First-principles data

- beta-gallium oxide, Ta_Ga, charge +1, spin 1/2, on the Ga site with 6 O at a mean 2.00 Å, about Cs symmetry, nucleus: Ga with 4 O at 1.82 to 1.90 Å, 3.38 Å from the atom with the most spin: PBEsol on HSE06 geometries (remark: sensitive to the k-mesh; the isotropic part lacks core polarization) gallium-69 contact hyperfine constant 57.5 MHz, ⁶⁹Ga anisotropic hyperfine parameter b (A∥ = a + 2b) 0.48 MHz
- 4H-silicon carbide, (Mg_Si + Si_C) complex, on the hexagonal site of Si and the quasi-cubic site of C, net spin 1 μB at charge +1 and 0 μB at charge 0, in a metastable form at charge 0: r2SCAN (remark: it has rearranged away from the named sites; one charge is never the lowest (negative U); this method missed its lab check) (0/1+) donor level above the valence band 0.49 eV, (0/1+) donor level below the conduction band 2.12 eV
- Pca2₁ HfO2 with 12.5% Ce on the cation sites, (111) film at 0% biaxial strain, one quasi-random Hf28Ce4O64 cell, uniform polarization reversal with the polar and spacer layers swapping roles: r2SCAN+rVV10 (remark: another path to the same state is lower) V/N_cation at the transition state 35.44 Å^3, calculated energy band gap (at the transition state) 2.42 eV
- zinc blende cadmium telluride, F_Te, charge +1: r2SCAN Cd Bader charge averaged over 2 atoms located 2.2 Å from the center of the defect 0.81 e, Te Bader charge averaged over 4 atoms located 4.0 Å from the center of the defect -0.59 e, Cd Bader charge averaged over 2 atoms located 4.1 Å from the center of the defect 0.59 e, Te Bader charge averaged over 2 atoms located 4.5 Å from the center of the defect -0.60 e, Cd Bader charge averaged over 2 atoms located 4.7 Å from the center of the defect 0.59 e, Te Bader charge averaged over 2 atoms located 4.8 Å from the center of the defect -0.58 e
- reaction Ru(cymene)(tmm)* → Ru(cymene)* + tmm* on Ru(0001) precovered with 10.1 H per nm², 1.59 nm² cell, cymene: p-cymene, tmm: trimethylenemethane: rev-vdW-DF2 (remark: this method missed its lab check on clean surfaces' barriers; the search may have missed a lower arrangement of the layer; the path may rise further; only an estimate, as no saddle converged) activation energy (Ea) relative to the adsorbed reactant state 0.18 eV
- wurtzite BeO [P63mc], B on Be's site next to F on O's site, charge 0, atom: F with 3 Be at 1.66 to 1.72 Å, part of the defect: PBEsol ΔSCF on r2SCAN geometries (remark: such values missed their lab check, which had only other elements) F 1s XPS chemical shift vs. F on the O site (q = +1) -1.05 eV
- SiMe3(NMe2) adsorbed on bare tetragonal SrTiO3(001), TiO2-ended, coverage 0.83 per nm², intact: r2SCAN+rVV10 (remark: the real surface's reconstruction is left out; at best metastable, as a reacted form is lower in r2SCAN+rVV10) adsorbate charge state from Bader charge analysis (net charge, electron gain negative) 0.07 e, VL shift upon adsorption -0.60 eV
- wurtzite aluminum nitride, Pd_Al, charge -2, spin 1/2, about Cs symmetry, nucleus: Al with 4 N at 1.82 to 1.92 Å, 3.09 Å from the atom with the most spin: HSE06 (remark: the isotropic part lacks core polarization) isotropic component of the aluminum-27 hyperfine interaction -5.19 MHz, ²⁷Al dipolar hyperfine coupling b (A∥ = a_iso + 2b) 0.53 MHz
- HfSiO4 [I41/amd], Si on Hf's site next to a vacancy of Hf, charge 0, spin 1, about C1 symmetry, nucleus: Hf with 8 O at 1.99 to 2.37 Å, 2.37 Å from the atom with the most spin: r2SCAN on HSE06 geometries (remark: the isotropic part lacks core polarization) isotropic hyperfine coupling constant of ¹⁷⁷Hf -6.08 MHz, ¹⁷⁷Hf dipolar HFC A_dip (A∥ = A_iso + 2A_dip) -0.28 MHz
- zircon-type ZrSiO4, P_Si, charge 0, spin 1/2, about Cs symmetry, nucleus: O with 1 Si at 1.61 Å and 2 Zr at 2.19 to 2.21 Å, 2.21 Å from the atom with the most spin, mean of 2 alike: r2SCAN on HSE06 geometries (remark: this charge is never the stable one) Voronoi atomic spin population ρ 0.031 electrons
- bare Al(111), ordered monolayer of the alcohol C8H18O (R-OH → RO* + ½ H2, R = octyl), 3.63 molecules per nm², 1 per cell: BEEF-vdW on rev-vdW-DF2 geometries (remark: not checked against measurements) work function Φ of the uncoated substrate 4.29 eV
- NbSi2 [P6222], dissolved Y, rich limits set by the pure elements or spontaneous vacancies, ignoring other compounds: PBEsol on r2SCAN geometries (remark: the same calculation in r2SCAN missed its lab check; this route is in doubt) activation energy for Nb-vacancy-mediated diffusion at equilibrium under Nb-rich conditions, referenced to the most stable site 8.40 eV, Si-rich equilibrium activation enthalpy of diffusion via V_Nb, with its most stable site as the zero of energy 6.43 eV
- gaseous Me2CO, name: acetone: binary-encounter-Bethe (BEB) theory on G0W0 levels//ωB97X-D3(BJ) (remark: not checked against measurements) total EI cross section (70 eV) 9.31 Å², total EI cross section (100 eV) 9.26 Å², total EI cross section (200 eV) 7.55 Å², total EI cross section (500 eV) 4.52 Å², total EI cross section (1000 eV) 2.76 Å²
- gaseous InC13H29N2O2, the monomer of In2(C12H26N2O2)2(Me)2 (C12H26N2O2 has SMILES CN(C)CCN(CC(C)(C)[O-])CC(C)(C)[O-]), from the crystal with space group P21/c, 2 formula units per primitive cell, hypothetical packing copied from the Al analogue: rev-vdW-DF2 dipole moment 5.08 D
- baddeleyite (zirconia), (F_O + F_i) complex, charge -1, spin 1/2, on the O site with 3 Zr at a mean 2.09 Å, about C1 symmetry, nucleus: O with 4 Zr at 2.17 to 2.30 Å, 2.19 Å from the atom with the most spin: HSE06 ¹⁷O HFC principal value Aii (lowest in magnitude) 5.59 MHz, intermediate-magnitude principal value of the ¹⁷O hyperfine tensor -5.86 MHz, ¹⁷O A-tensor eigenvalue of largest magnitude 7.06 MHz, core contribution to the ¹⁷O Fermi contact term 1.66 MHz
- a shorted capacitor of wurtzite AlN (0001) between Ru(0001) electrodes, 8 cation planes thick, hcp Ru strained to fit the film, abrupt single-domain model, with 1 N added for each outermost cation at its top interface, polarized away from the top interface: r2SCAN+rVV10 (remark: not checked against measurements; sensitive to the k-mesh in the reference capacitor) change in electron barrier height at the top interface relative to the stoichiometric interface 0.28 eV
- Ta2AlC [P63/mmc], Rh on Ta's site: r2SCAN Rh magnetic moment 0 μB, relaxation volume ΔV_rel -2.0 Å^3, shortest rhodium-carbon distance 2.30 Å, shortest rhodium-aluminum distance 2.61 Å
- substitutional Rh atom in the top layer of Pd(100): r2SCAN+rVV10 on rescaled rev-vdW-DF2 geometries (remark: the same calculation in rev-vdW-DF2 missed its lab check on pure metals) E_f(Rh_Pd) with respect to solid Rh and Pd 0.67 eV, impurity segregation energy, E(this site) − E(same site type 3.9 Å deep) 0.40 eV
- surface dissociation step SiFI3* + * → SiI3* + F* on Co/Si-terminated CoSi2(110): rev-vdW-DF2 (remark: this method missed its lab check; the path may rise further; only an estimate, as no saddle converged; further bonds break past the saddle) activation energy (Ea) relative to the adsorbed reactant state 0.00 eV, ETS relative to the gas-phase reactant -1.04 eV
- amorphous phase of In-Ga-Zn-O with 10:1:1 cation stoichiometry, H atom (neighbours In at 1.76 Å (which has 4 O), In at 2.23 Å (5 O); nearest O at 2.58 and 2.93 Å) at an O vacancy holding one H (charge +1; as H on metal; the missing O was bonded to 2 In and 1 Ga; nearest metals In at 1.8 Å, In at 2.2 Å, Ga at 2.8 Å, In at 3.2 Å and In at 3.6 Å): HSE06 on r2SCAN geometries (remark: such values missed their lab check, which had only other elements; a learned potential made the glass) nuclear quadrupole coupling constant C_Q of ²H 0.057 MHz, quadrupolar asymmetry parameter ηQ 0.20
- rock salt magnesium oxide, (B_Mg + F_O) complex, charge -1, spin 1/2, about Cs symmetry, nucleus: O with 5 Mg at 1.95 to 2.05 Å, 2.82 Å from the atom with the most spin: HSE06 ¹⁷O HFC principal value Aii (lowest in magnitude) -43.4 MHz, intermediate-magnitude principal value of the ¹⁷O hyperfine tensor -43.6 MHz, ¹⁷O A-tensor eigenvalue of largest magnitude -60.1 MHz, core contribution to the ¹⁷O Fermi contact term 3.62 MHz
- low-cristobalite SiO2(101) (single-silanol coverage: 4.9 nm⁻²), band of the bend of OH bonded to Si (mixed with the Si-O stretch of OH bonded to Si; the higher in wavenumber of 2 such; one mode per cell) at the reacting site before the step O-HfCl3* + NH3 → O-HfCl2(NH2)* + HCl (earlier: HfCl4 binds at O-H and loses Cl as HCl), 1.6 nm² cell: PBEsol (remark: such values missed their lab check in r2SCAN+rVV10) harmonic vibrational frequency 908 cm⁻¹
- amorphous gallium zinc oxide with an atomic Ga:Zn ratio of 1:5, Zn atom (bonded to 4 O; 3.49 Å from the defect) at an O vacancy with one H 2.6 Å away (charge -1; as H on metal; the missing O was bonded to 1 Ga and 2 Zn; the metals nearest to the vacant site are Zn at 1.4 Å, Zn at 1.5 Å, Zn at 1.8 Å, Ga at 2.5 Å and Zn at 2.9 Å): LAK on r2SCAN geometries (remark: such values missed their lab check; a learned potential made the glass; it may ionize in a larger cell; metals trap two of the electrons, and in HSE06 such forms are almost never as stable as charge +1) ⁶⁷Zn quadrupolar coupling constant C_Q -17.3 MHz
- amorphous Ga-Zn oxide (Ga:Zn = 5:1), O atom (bonded to 2 Ga and 1 Zn; 2.72 Å from the defect) at interstitial H (charge -1; as H on metal; nearest metals Ga at 1.5 Å, Zn at 2.1 Å, Ga at 2.5 Å, Ga at 2.8 Å and Ga at 2.9 Å): HSE06 on r2SCAN geometries (remark: such values missed their lab check; a learned potential made the glass; usually not the lowest form at this charge) ¹⁷O QCC (C_Q) 5.53 MHz